DFT results

With r²SCAN+rVV10, we obtain for a single Zn adatom on clean InP(110) (remark: the adatom is metastable, as it's lower once it enters or rearranges the surface) a distance to the closest P atom at the energetically most favorable site of 2.43 Å, a height above the topmost atom of the clean surface at the most stable adsorption site of 0.72 Å, a Bader charge at the most stable site of 0.26 e and an absolute value of the Hirshfeld-projected spin moment on the adatom, most stable site of 0.00 μ_B.